Cs₂RbAsTe₃ [C2/c] | HSE06 | theoretical least direct gap 1.45 eV
Cs₂PbSi [I4̄2d] | r²SCAN | energy of formation -0.27 eV per atom
BaMg2Si2O7 [Pnma] | HSE06 | theoretical least direct gap 6.22 eV
Bi₆MoO₁₂ [R3̄] | r²SCAN | theoretical band gap 2.02 eV